ruthenium monosilicide (No. 221), fluorine trapped by the silicon vacancy, F with 8 Ru and 6 Si neighbors | RPBE on rescaled r²SCAN geometries (remark: not checked against measurements) | binding energy of interstitial fluorine to the vacancy excluding ZPE (positive for attraction): 2.77 eV | F–vacancy binding energy (relative to interstitial F, positive for attraction, with r2SCAN ZPE correction): 2.81 eV
gaseous TeH(NCO), name: hydrido(isocyanato)tellurium | ωB97M-V//ωB97X-D3(BJ) (remark: not checked against measurements) | first vertical ionization energy: 8.85 eV | adiabatic IP: 8.73 eV | EA_v: 0.39 eV | electron affinity E(optimized neutral) − E(optimized anion): 1.62 eV | negative-ion vertical detachment energy: 2.98 eV
wurtzite AlN doped with 41.7% Gd on the cation sites, fully relaxed Al$_{28}$Gd$_{20}$N$_{48}$ supercell, one special quasi-random structure | r²SCAN+rVV10 (remark: this method missed its lab check) | high-frequency dielectric constant perpendicular to the c axis: 5.68 | ε∞ (E ∥ c): 5.70
dicopper oxide (No. 224), Be$_\text{Cu}$ | r²SCAN | net atomic charge of Be from Bader analysis, defect charge state +1: 1.70 e | net atomic charge of Be from Bader analysis, defect charge state -1: 1.69 e